wurtzite GaN [P63mc], Be on Ga's site next to a vacancy of Ga, charge -2, spin 1, about C1 symmetry, nucleus: Ga with 4 N at 1.92 to 1.95 Å, 3.94 Å from the atom with the most spin by hybrid DFT (HSE06) -> quadrupole coupling eQVzz/h of ⁶⁹Ga -10.3 MHz, field-gradient asymmetry η 0.79, net spin on the atom (in its Voronoi cell) -0.002 electrons, net s spin on the atom (in its PAW sphere) -0.006 electrons, net p spin on the atom (in its PAW sphere) -0.011 electrons, net d spin on the atom (in its PAW sphere) 0.010 electrons